DFT results

crystal  space group  method  maximum long-time d-shell magnetic moment in the paramagnetic phase [Bohr magnetons]  maximum short-time (τ = 0) d-shell moment [Bohr magnetons]  mass enhancement m*/m
TiZn3  P63/mmc  PBEsol+DMFT  0.230  1.810  1.209